Calculated properties

PBEsol on rescaled r2SCAN geometries gives platinum monosilicide (PtSi) in Pnma, #62 (remark: not checked against measurements) an area-normalized bulk ballistic conductance G_bal/A along [001] at 300 K of 0.398 ×10¹⁵ S/m².
HSE06-D3(BJ)//r2SCAN+rVV10 gives the reaction Ge-H* + SiMe3(NMe2) → Ge-SiMe3* + HNMe2 (SiMe3(NMe2) = (dimethylamino)trimethylsilane) on Si0.5Ge0.5(100), with OH on each dimer's Si and H on its Ge, on alternate sides of the row (A = 1.22 nm² per cell) (remark: not checked against measurements; one random arrangement of the alloy) a ΔE_rxn (separated reactants → adsorbed products) of -1.01 eV, a ΔE, separated reactants → separated products of -0.24 eV and an energy cost of desorbing the volatile by-product of 0.77 eV.
ωB97M-V//ωB97X-D3(BJ) predicts that gaseous Mo(allyl)3 (name: tris(allyl)molybdenum) has a proportion of Mo 4d character in the vertically ionised molecular orbital of 63 %, a proportion of C 2p character in the vertically ionised molecular orbital of 28 %, a proportion of H 1s character in the vertically ionised molecular orbital of 6 % and an RMS radius of the orbital vacated by vertical ionization of 1.7 Å.
r²SCAN predicts that a H–vacancy defect pair (H_i–V_Ga) in indium gallium zinc oxide (InGaZnO4) in P2/m, #10 (no cation disorder, net spin moment per supercell 1 μB in charge state -1 and 0 μB in charge state -2) (remark: one charge is never the lowest (negative U); such values missed their lab check) has a luminescence band width at 0 K for capture of an electron by the defect with charge -1 of 0.36 eV.
DD-RSH-CAM predicts that a Co interstitial defect (Co_i) in t-zirconium(IV) oxide (remark: a lower state may be missing; a further charge may be stable; this method missed its lab check) has a lowest thermodynamically stable charge state of -1 e.
r2SCAN+rVV10 gives H at the coincidence interface of Ru(0001) with two sheets of graphene (interfacial area of 0.82 nm² per solute, 13:16 surface-cell matching, rotated 13.9°, strains of -1% and -1% applied to the graphene) (remark: not checked against measurements; an idealized interface, with no sites tried inside the graphene) a segregation energy from interstitial solution in bulk ruthenium to the energetically most favourable site (negative if bound) of -0.49 eV.
r²SCAN gives wurtzite Al0.67Sc0.33N with 8.33% La on the cation sublattice ((0001) film, 0% biaxial strain, one Al28Sc16La4N48 SQS, single-domain) (remark: not checked against measurements) an elastic constant C11 of 254 GPa, an elastic constant C12 of 135 GPa, an elastic constant C13 of 119 GPa, an elastic constant C33 of 213 GPa and an elastic constant C44 of 81 GPa.
PBE0-D3(BJ) on r2SCAN+rVV10 geometries predicts that one H2O molecule in amorphous organosilicate dielectric (SiCOH) averaging 0.67 methyl groups per silicon atom (simulated as Si27C18O45H54) (remark: not checked against measurements; the glass is a bond-switching model) has a solution energy E_sol at the lowest-energy site (gas-phase reference, negative = bound, median over 5 simulation cells) of -0.44 eV.
r2SCAN+rVV10 predicts that the band of the antisymmetric Si-Cl stretch of Cl bonded to Si (one mode per cell) at the reacting site after the step SiH2Cl2(g) → SiHCl2* + H* (at two bonded surface atoms (bare Si and bare Si)) on Si(110) with adsorbed H covering the rest of the surface (in-plane cell area of 1.3 nm²) (remark: not checked against measurements; this method's intensities are noisy on Si and Ge, and weak ones by twofold or more; the product may have lower forms) has an IR intensity per cell with the field normal to the surface of 0.0 km/mol.
r2SCAN+rVV10 predicts that an As dangling bond (backed by one As, one Ga and one In) near the interface of Al2O3 on As-terminated In0.5Ga0.5As(001) (1.4 Å into the In0.5Ga0.5As from interface 2, the lower As-terminated (001) face of In0.5Ga0.5As against Al2O3, total charge 0, reaction: As• + NH3 → As-NH2 + H) (remark: one path at one site in one model; the bonds that change differ from those named; the released atom ends up bonded, not free; the products have a lower arrangement; not checked against measurements) has a reverse barrier of 0.49 eV and a total-energy change from initial to final state of 0.44 eV.
GGA-PBEsol gives wurtzite GaN with 16.7% B on the cation sublattice (film orientation (0001), biaxial strain -2%, one Ga40B8N48 SQS, switching path: uniform, via layered hexagonal) (remark: not checked against measurements) a polarisation switching barrier of 448.2 meV per formula unit and an energy difference between the reversed and initial states at fixed dopant positions of 4.7 meV per formula unit.
ωB97M-V//ωB97X-D3(BJ) gives gaseous HfF4(NHMe2) (name: (dimethylamine)tetrafluorohafnium) (remark: not checked against measurements; the ion is at best metastable; a dipole-bound anion wouldn't show in this basis) an adiabatic electron affinity (AEA) of -0.37 eV.
rev-vdW-DF2 gives NH2 on Ir(111) (in-plane cell area 1.03 nm²) a mean energy of formation per adsorbate from NH3(g) and H2(g) at 1.0 per nm² of -0.50 eV, a mean energy of formation per adsorbate from NH3(g) and H2(g) at 3.9 per nm² of -0.37 eV, a mean energy of formation per adsorbate from NH3(g) and H2(g) at 5.8 per nm² of -0.27 eV, a mean energy of formation per adsorbate from NH3(g) and H2(g) at 7.8 per nm² of -0.20 eV, a mean energy of formation per adsorbate from NH3(g) and H2(g) at 9.7 per nm² of -0.10 eV and a mean energy of formation per adsorbate from NH3(g) and H2(g) at 11.6 per nm² of -0.06 eV.
optB88-vdW//rev-vdW-DF2 gives the elementary step CH2CN* + O* → CHCN* + OH* on Mo(110) (remark: not checked against measurements) a ΔE of reaction with adsorbates at infinite separation of 0.93 eV.
CCSD(T)//ωB97X-D3(BJ) predicts that the gas-phase dissociative electron attachment e⁻ + BH3(NHMe2) → BH2(NHMe2) + H⁻ (remark: not checked against measurements) has a thermochemical onset at 0 K of 3.60 eV.
optB88-vdW//rev-vdW-DF2 gives the reaction CHNH2* → CNH2* + H* on Si-terminated hexagonal MoSi2(10-11) (remark: not checked against measurements) a ΔE of reaction with adsorbates at infinite separation of 0.03 eV.